[r2SCAN meta-GGA] gallium vacancy near the interface of SiO₂ with the two polar faces of GaN, 6.0 Å into GaN from interface 1, Ga-polarity (0001) face of GaN touching SiO₂, 4 bonds to N (remark: one site in one model; the same calculation in HSE06 missed its lab check): transition level above valence band of GaN (0/-1) = 0.95 eV